Simulation summary

Compound	Case	Method	Remark	C_Q (e²qQ/h) of ⁷¹Ga [MHz]
gallium zinc oxide (amorphous, 5 Ga per 1 Zn)	Ga atom (bonded to 4 O; 3.07 Å from the defect) at interstitial H (charge +1; as a hydroxyl; nearest metals Ga at 2.3 Å, Ga at 2.5 Å, Zn at 2.6 Å, Ga at 2.6 Å and Zn at 3.1 Å)	HSE06 on r2SCAN geometries	such values missed their lab check; a learned potential made the glass	-21.0